crystal & symmetry & case & theory & formation energy [eV] \\
\hline
Hf3TaNb3C7 & Cm, monoclinic & neutral niobium vacancy (site 3 of 3), 42-atom supercell, referenced to the pure elements & DFT (PBEsol) & 7.7 \\